Within DFT (r2SCAN), rhombohedral In$_3$GaO$_6$ (R-3) is found to have a bulk modulus of 178 GPa.